Calculated properties

According to HSE06, with the vacuum from r2SCAN, the (201̄) monoclinic AlWO₄ surface in C2/m, no. 12 (against: water) has a HSE06-calculated ionization energy (IE) of 7.81 eV and a depth of the HSE06 conduction band minimum below the vacuum level of 5.46 eV.
According to HSE06, with the vacuum from r2SCAN, the (001) tetragonal La₄Ti₃O₉S₃ surface in P4/nmm, no. 129 (against: water) has a HSE06-calculated ionization energy (IE) of 6.53 eV and a depth of the HSE06 conduction band minimum below the vacuum level of 4.44 eV.
At the HSE06, with the vacuum from r2SCAN level, the (010) surface of MgSnN2 in Pna21 (against: water) shows a HSE06-calculated ionization energy (IE) of 6.03 eV and a depth of the HSE06 conduction band minimum below the vacuum level of 3.71 eV.
At the HSE06, with the vacuum from r2SCAN level, the (001) tetragonal Ba₃In₂O₅Cl₂ surface in I4/mmm, no. 139 (against: water) shows a HSE06-calculated ionization energy (IE) of 6.20 eV and a depth of the HSE06 conduction band minimum below the vacuum level of 3.27 eV.
According to HSE06, with the vacuum from r2SCAN, the (11-20) surface of CaCd2As2 in P-3m1 has a HSE06-calculated ionization energy (IE) of 4.37 eV and a depth of the HSE06 conduction band minimum below the vacuum level of 3.30 eV.
According to HSE06, with the vacuum from r2SCAN+rVV10, the (010) orthorhombic GeNCl surface in Pca2₁, no. 29 has a HSE06-calculated ionization energy (IE) of 8.42 eV and a depth of the HSE06 conduction band minimum below the vacuum level of 3.57 eV.